amorphous SiO2 with 4.1 OH/nm², band of the O-H stretch of OH bonded to Si (one mode per cell) at the reacting site before the step (O)2Hf(NEtMe)2* + H2O → (O)2Hf(NEtMe)(OH)* + HNEtMe (earlier: Hf(NEtMe)4 binds at O-H and loses NEtMe as HNEtMe, then the grafted group loses NEtMe as HNEtMe to another O-H), cell covering 1.5 square nanometres by PBEsol (remark: one small patch, and a learned potential made the glass) -> average bond length for the stretching mode 0.971 Å